DFT results

FeAl<sub>2</sub>B<sub>2</sub> (P4/mbm) by r2SCAN + spin-orbit coupling => magnetic anisotropy constant K 0.063 MJ/m³, magnetocrystalline energy 0.019 meV per magnetic atom
iron(III) oxyfluoride (FeOF) (P2<sub>1</sub>/c) by r2SCAN + spin-orbit coupling => local orbital moment on Fe with [1 0 0.30] as the spin quantisation axis 0.017 μ_B, m<sub>orb</sub>(Fe) for M ∥ b 0.016 μ_B
SrAgAu (P-6m2) by r2SCAN meta-GGA => gold electric field gradient (V<sub>zz</sub>) 23.1 ×10²¹ V/m², EFG asymmetry parameter η at the Au site 0.00, magnitude of C<sub>Q</sub>(Au) 306 MHz, highest pure quadrupole resonance frequency of gold 153 MHz
K<sub>6</sub>OBr<sub>3</sub> (R-3c) by r2SCAN+rVV10 => average volume per atom 33.7 Å³/atom
GaPO<sub>3</sub>S (P1) by r2SCAN meta-GGA => one-dimensional r.m.s. amplitude of vibration of gallium atoms at 0 K 0.043 Å, one-dimensional r.m.s. amplitude of vibration of phosphorus atoms at 0 K 0.044 Å, one-dimensional r.m.s. amplitude of vibration of oxygen atoms at 0 K 0.061 Å, one-dimensional r.m.s. amplitude of vibration of sulfur atoms at 0 K 0.060 Å
MgPt<sub>5</sub>Si (P4/mmm) by r2SCAN meta-GGA => silicon electric field gradient (V<sub>zz</sub>) 0.70 ×10²¹ V/m²
tetradymite-type Bi<sub>2</sub>TeSe<sub>2</sub>, conduction-band electrons by HSE06 + spin-orbit coupling => 900 K Seebeck coefficient when doped to 1e+18 carriers per cubic centimeter -58 μV K⁻¹
bismuth silicon oxide (Bi<sub>12</sub>SiO<sub>20</sub>) (I23), Eu<sub>Bi</sub>, under the most favorable growth conditions for the defect by r2SCAN with HSE06 band edges => defect formation energy at mid-gap 0.81 eV
1L-PtSeS/1L-PbI<sub>2</sub> by r2SCAN+rVV10 => dipole-induced potential step at the interface 0.137 eV
La<sub>2</sub>RhAgAu (P2<sub>1</sub>/m), 197Au Mössbauer resonance by r2SCAN meta-GGA => Au quadrupole splitting -2.43 mm/s, gold electric field gradient (V<sub>zz</sub>) -21.5 ×10²¹ V/m², EFG asymmetry parameter η at the Au site 0.63
In<sub>5</sub>As<sub>3</sub>Se<sub>3</sub> (Pmm2) by r2SCAN+rVV10 => Se a-axis RMS displacement at 298 K 0.160 Å, rms vibrational amplitude of Se in the b direction at 298 K 0.121 Å, 298 K rms displacement ⟨u_c²⟩^(1/2) of selenium atoms 0.128 Å
GeAs<sub>4</sub>Se<sub>7</sub> (P-3m1) by r2SCAN + spin-orbit coupling (remark: The undoped crystal's own electrons and holes change the coefficient by 10 μV/K or more up to 10¹⁹ per cm³ at 600 K and up to 10²⁰ at 900 K, and the second set's often at heavier doping and lower temperature too. Those values, of which some even have their sign reversed, hang on the gap, and on giving electrons and holes the same relaxation time. r2SCAN usually makes a gap too narrow. HSE06 gives these bands a gap of 0.66 eV) => σ<sub>c</sub>/τ (undoped, 300 K) 0.00016 ×10¹⁸ per Ω m s, σ<sub>c</sub>/τ (undoped, 600 K) 0.033 ×10¹⁸ per Ω m s, σ<sub>c</sub>/τ (undoped, 900 K) 0.24 ×10¹⁸ per Ω m s
layered lithium niobite, V<sub>O</sub> by HSE06 hybrid DFT => (-2/-1) thermodynamic transition level below the conduction band edge 0.17 eV
Rb<sub>2</sub>MnTeO<sub>6</sub> (P-31c) by r2SCAN + spin-orbit coupling => m<sub>orb</sub>(Mn) for M ∥ [1 0 −4] -0.015 μ_B, local orbital moment on Mn with [1 0 0.04] as the spin quantisation axis -0.016 μ_B
amorphous Al0.9Si0.1O1.55 on 4H-SiC by r2SCAN meta-GGA (remark: a learned potential made the glass) => mass density of the insulator 2.859 g/cc, high-frequency dielectric constant of the insulator 2.587
dehydroxylated pyrophyllite (Al<sub>2</sub>Si<sub>4</sub>O<sub>11</sub>) (P-1), Al<sub>Si</sub>, 2i site, fractional coordinates 0.41, 0.14, 0.3, growth regime where this defect forms most readily by r2SCAN+rVV10 with HSE06 band edges (remark: further charges may be stable) => defect formation energy at mid-gap -0.15 eV